Compound & Symmetry & Functional & Optical dielectric constant & Lattice contribution to the permittivity ε_latt & Refractive index n & Optical anisotropy Δn & sub-gap reflectivity R & Electronic polarizability [Å³ per formula unit] \\
\hline
lead zirconium oxide PbZrO4 & I4_1md, No. 109 & DFT (r2SCAN) & 5.47 & 21.4 & 2.34 & 0.134 & 0.161 & 11.5 \\